First-principles data

When Bi_Cl point defect in suspended monolayer BiOCl is calculated with rev-vdW-DF2 (remark: not checked against measurements), the formation energy when neutral (from solid Bi and Cl2 gas) is 4.21 eV. We ran r2SCAN+rVV10 on the band of the symmetric Si-Cl stretch of Cl bonded to Si (one mode per cell) at the reacting site after the step SiH2Cl2(g) → SiHCl2* + H* (at neighbouring atoms of two dimers in one row (bare Ge and bare Ge)) on clean, 2×1-reconstructed (001) face of silicon (2.4 nm² cell) (remark: the product may have lower forms) and found that its band position (harmonic approximation) is 512 cm^-1 and its ω_harm (D in place of H) is 499 cm^-1. When nitrogen at the Σ11 (113)[1-10] symmetric tilt boundary of body-centered cubic Mo (one solute atom per 0.99 nm²) is calculated with RPBE (remark: only its sign in r2SCAN was checked against measurements), the change in Griffith work of interfacial separation per solute atom (Rice-Wang, negative if embrittling), solute at the energetically preferred site on either fracture surface is -0.38 eV. When a Zn atom (bonded to 4 O at 1.84 to 2.03 Å) in amorphous InGaZnO4 of low density (5.53 g/cm³) (defect-free, quenched sample 7) is calculated with HSE06 on r2SCAN geometries (remark: such values missed their lab check; a learned potential made the glass), the zinc-67 quadrupolar coupling C_Q is -31.7 MHz.